- KMgScTe3 (Cmcm): DFT (r2SCAN) high-frequency relative permittivity 6.40, wavenumber of the softest optical phonon 35 cm-1, top of the phonon spectrum at Γ with the LO–TO correction applied 304 cm-1, largest principal Born effective charge of Sc 4.92 e, largest principal refractive index 2.70
- rhombohedral Na3(SeO3)F (R3m): DFT (r2SCAN) high-frequency relative permittivity 2.56, lowest optical phonon frequency ω_opt(Γ) 125 cm-1, top of the phonon spectrum at Γ with the LO–TO correction applied 791 cm-1, average frequency of the IR-active modes 226 cm-1
- tetragonal Sr2ZrGeO6 (I4/m): DFT (r2SCAN) high-frequency relative permittivity 4.10, lowest optical phonon frequency ω_opt(Γ) -16 cm-1, top of the phonon spectrum at Γ with the LO–TO correction applied 826 cm-1
- Ba(ClO2)2 (C2/m): DFT (r2SCAN) high-frequency relative permittivity 3.09
- monoclinic SnSO4 (stannous sulfate) (P21/m): DFT (r2SCAN) high-frequency relative permittivity 3.34
- rhombohedral Zn3WO6 (R3): hybrid DFT (HSE06) high-frequency relative permittivity 4.43, lowest optical phonon frequency ω_opt(Γ) 58 cm-1, top of the phonon spectrum at Γ with the LO–TO correction applied 884 cm-1
- monoclinic SnS2O6F2 (P21/c): DFT (r2SCAN) high-frequency relative permittivity 2.76
- orthorhombic NaLiBr2 (Pmn21): DFT (r2SCAN) high-frequency relative permittivity 2.52, lowest optical phonon frequency ω_opt(Γ) 23 cm-1, top of the phonon spectrum at Γ with the LO–TO correction applied 343 cm-1, average frequency of the IR-active modes 110 cm-1